We ran detailed balance with unit sticking on rev-vdW-DF2 on HfCpCl3 adsorbed on Si-terminated HfSi(210) (axes b < c < a) (remark: this method missed its lab check on binding energies) and found that its log10 of the desorption rate constant in s⁻¹ (200 °C) is -5.5, its log10 of the desorption rate constant in s⁻¹ (300 °C) is -1.2 and its log10 of the desorption rate constant in s⁻¹ (400 °C) is 1.7. When CH3CCH_ads on rhodium (100) is calculated with detailed balance with unit sticking on RPBE//rev-vdW-DF2 (remark: the same calculation in rev-vdW-DF2 missed its lab check on binding energies), the log10 of the desorption rate constant in s⁻¹ (200 °C) is -6.8, the log10 of the desorption rate constant in s⁻¹ (300 °C) is -2.6 and the log10 of the desorption rate constant in s⁻¹ (400 °C) is 0.3.